Simulation summary

clean (100) surface of TiN, tris(cyclopentadienyl)lanthanum adsorbed, surface cell area 1.16 nm² by rev-vdW-DF2//r²SCAN+rVV10 (remark: not checked against measurements) -> non-dissociative adsorption energy (negative if bound) -1.02 eV
clean Cu(111), HfCl4 adsorbed on a full inhibitor layer of CF3C2H4SH (bound by CF3C2H4SH → C3H4SF3* + ½ H2; 6.1 per nm²), less one molecule per cell,, surface cell area 1.48 nm² by rev-vdW-DF2//r²SCAN+rVV10 (remark: not checked against measurements; the reference layer relaxed to a lower form) -> non-dissociative adsorption energy (negative if bound) -0.35 eV
clean W(110), MoOCl4 adsorbed on a full inhibitor layer of butanethiol (bound by BuSH → C4H9S* + ½ H2; 6.1 per nm²), surface cell area 1.48 nm² by optB88-vdW//r²SCAN+rVV10 (remark: not checked against measurements; the adsorbed precursor is ionized, so this holds only at about one per cell) -> non-dissociative adsorption energy (negative if bound) -1.75 eV
a-SiO2 with an OH site density of 4.1 sites/nm², Si(NCO)4 adsorbed on a full inhibitor layer of (dimethylamino)trimethylsilane (bound by SiMe3(NMe2) + H* → SiC3H9* + C2H7N; 2.8 per nm²), surface cell area 1.45 nm² by HSE06-D3(BJ)//r²SCAN+rVV10 (remark: not checked against measurements; one patch of a glass that a learned potential made; the slab has a lower form) -> non-dissociative adsorption energy (negative if bound) -0.77 eV
0.50 ML O/Mo(110) in the (2×1) phase (3-fold hollow sites), MoF6 adsorbed, surface cell area 1.12 nm² by optB88-vdW//r²SCAN+rVV10 (remark: not checked against measurements; includes a rearrangement of the surface) -> non-dissociative adsorption energy (negative if bound) -1.73 eV
amorphous WO3, OH coverage 4.1 nm⁻² (native WOx model), MoCl5 adsorbed on a full inhibitor layer of 3-hexyne (bound by hexyne + H* → C6H11*; 2.7 per nm²), less one molecule per cell,, surface cell area 1.46 nm² by HSE06-D3(BJ)//r²SCAN+rVV10 (remark: not checked against measurements; one patch of a glass that a learned potential made) -> non-dissociative adsorption energy (negative if bound) -0.98 eV
clean Ru(0001), RuO4 adsorbed on a full inhibitor layer of 1-hexyne (bound by BuCCH → C6H9* + ½ H2; 6.3 per nm²), less one molecule per cell,, surface cell area 1.57 nm² by rev-vdW-DF2//r²SCAN+rVV10 (remark: not checked against measurements; it binds more strongly between the inhibitors; the adsorbed precursor is ionized, so this holds only at about one per cell) -> non-dissociative adsorption energy (negative if bound) -0.70 eV
amorphous MoO3 with 4.1 OH/nm² (model of the native oxide on Mo), bis(cyclopentadienyl)ruthenium adsorbed, surface cell area 1.46 nm² by rev-vdW-DF2//r²SCAN+rVV10 (remark: not checked against measurements; a structure isn't fully relaxed; an electron probably moves on adsorption; one patch of a glass that a learned potential made; the adsorbed molecule is an ion) -> non-dissociative adsorption energy (negative if bound) -0.86 eV
a-HfO2 with an OH site density of 6.7 sites/nm², Si3H8 adsorbed, surface cell area 1.19 nm² by HSE06-D3(BJ)//r²SCAN+rVV10 (remark: not checked against measurements; one patch of a glass that a learned potential made) -> non-dissociative adsorption energy (negative if bound) -1.04 eV
a-Si3N4 surface bearing 4.3 NH2 groups and 4.3 NH groups per nm², Mo(CO)6 adsorbed on a full inhibitor layer of octylphosphonic acid (bound by OctPO3H2 + NH2* → PC8H18O3* + NH3; 4.3 per nm²), surface cell area 1.16 nm² by HSE06-D3(BJ)//r²SCAN+rVV10 (remark: not checked against measurements; one patch of a glass that a learned potential made; the slab has a lower form) -> non-dissociative adsorption energy (negative if bound) -0.52 eV
wurtzite CoO(0001) with 5.7 bridging OH per nm² (a model of cobalt's native oxide), MoO2Cl2 adsorbed on a full inhibitor layer of acetylacetone (enol) (bound by Hacac + OH* → C5H7O2* + H2O; 2.8 per nm²), 1.40 nm² cell by optB88-vdW//r²SCAN+rVV10 (remark: not checked against measurements; includes a rearrangement of the surface; this method nearly closes the oxide's gap) -> non-dissociative adsorption energy (negative if bound) -2.54 eV
2×1-reconstructed Si(100) with both atoms of each dimer terminated by one Cl apiece, MoOCl4 adsorbed, surface cell area 1.18 nm² by HSE06-D3(BJ)//r²SCAN+rVV10 (remark: not checked against measurements) -> non-dissociative adsorption energy (negative if bound) -0.56 eV
Cu2O(100) surface with 5.6 bridging OH per nm² (a model of copper's native oxide), on which O-H* + MoO2Br2 has given O-MoO2Br* + HBr, carrying that product, H2 adsorbed, surface cell area 1.43 nm² by r²SCAN+rVV10 (remark: not checked against measurements) -> non-dissociative adsorption energy (negative if bound) -0.10 eV